Computed values

Sr2ZrTaO6 (C2/m) / r2SCAN meta-GGA / density of states at the Fermi energy: 0.22 per eV per atom
Pr2Fe17N3 (R-3m) / r2SCAN meta-GGA / density of states at the Fermi energy: 0.34 per eV per atom